hexagonal gallium nitride, Fe substitutional on Ga, charge 0, spin 5/2, about C3v symmetry, nucleus: Ga with 4 N at 1.94 to 1.95 Å, 3.18 Å from the atom with the most spin, mean of 3 alike; r²SCAN on HSE06 geometries; e²qQ/h for ⁶⁹Ga: 3.55 MHz; Voronoi atomic spin population ρ: 0.010 electrons